Simulation summary

| Crystal | Symmetry | System | Theory | Remark | Result |
|---|---|---|---|---|---|
| perovskite SrTiO₃ with 1 Ti replaced by Mg and 2 Sr by La in a supercell of 8 formula units | - | stress-free P1 cell, most stable ordering found, pseudocubic frame with a ≤ b ≤ c | PBEsol on r²SCAN+rVV10 geometries | this method missed its lab check | optical relative permittivity parallel to a 5.89; high-frequency relative permittivity ε∞ in the b direction 5.85; high-frequency dielectric constant along c 5.88 |
| pristine Ru(0001) | - | surface Ru atom (bonded to H and 9 Ru, and to C of the adsorbate; 0.1 Å above the adsorbate-free surface's top heavy atom) beside the adsorbed product of the step OMe* → H2C=O* + H* (earlier: OMe is adsorbed alone), coverage = 0.99/nm2 | r²SCAN+rVV10 | the product may have lower forms | ruthenium–hydrogen bond length 1.82 Å; length of the shortest ruthenium–ruthenium bond 2.65 Å; Ru-Ru bond length (max) 2.74 Å; ruthenium–carbon bond distance to the adsorbate 2.12 Å |
| gaseous B(OiPr)2 | - | name: diisopropoxoboron | ωB97X-D3(BJ) | - | boron–oxygen distance (centre to ligand) 1.346 Å; angle between two B–O bonds 121 deg |
| tetragonal (P42/nmc) ZrO2 with Gd on 18.8% of the cation sites and compensating vacancies on 4.69% of the O sites | - | stress-free, one quasi-random Zr26Gd6O61 cell | r2SCAN | the same calculation in r2SCAN+rVV10 missed its lab check; the tetragonal cell is distorted, and is tetragonal only on average; nearer to cubic than to tetragonal | average low-frequency dielectric constant at constant strain 34.9; smallest principal component of the clamped static dielectric tensor 30.7; intermediate principal static dielectric constant at constant strain 36.0; largest principal static relative permittivity ε^S 37.9 |
| hexagonal La2O3 | P-3m1 | interstitial H, in its lowest form at each charge | HSE06 | not checked against measurements | ε(+1/-1) − E_VBM at ΔV/V = -1.5% (hydrostatic) 3.317 eV; ε(+1/-1) − E_VBM at ΔV/V = +1.5% (hydrostatic) 3.347 eV; defect level E(+1/-1) − Ev, (001) biaxial strain of -2% 3.304 eV; defect level E(+1/-1) − Ev, (001) biaxial strain of +2% 3.269 eV; ε(+1/-1) − E_VBM for the lowest-energy orientation under [100] uniaxial stress at -1% strain 3.306 eV; ε(+1/-1) − E_VBM for the lowest-energy orientation under [100] uniaxial stress at +1% strain 3.333 eV |
| O-deficient, Ba-doped monoclinic HfO₂ (P21/c), 3.12% of cation sites holding Ba and 1.56% of O sites empty for charge neutrality | - | epitaxially strained to the (001) plane of the polar phase at +2% biaxial strain, in its own lowest-energy orientation, single Hf₃₁BaO₆₃ SQS | LDA | not checked against measurements | energy difference from the polar Pca2_1 film, E − E_film(Pca2_1) -59.4 meV per formula unit |
| surface decomposition of SiCl₂I* to SiClI* + Cl* on the Si termination of NbSi₂(101̄2) | - | - | rev-vdW-DF2 | not checked against measurements | reaction energy E_rxn, non-interacting separate adsorbates -0.30 eV |
| aqueous [Hf(H2PO2)(OH)3(H2O)2] | - | distorted octahedral, singlet, ligand bound by 1 O; ligand, in any protonation state: hypophosphite | ωB97M-V/SMD//B3LYP-D4 with no outer waters | - | WBI between Hf and the ligand's donor O 0.52; smallest Wiberg bond order among the Hf–OH bonds 0.82; highest Wiberg bond index (WBI) between Hf and a hydroxide ligand 0.85; smallest WBI between Hf and a coordinated water molecule 0.29; highest Wiberg bond index (WBI) between Hf and a coordinated water molecule 0.32 |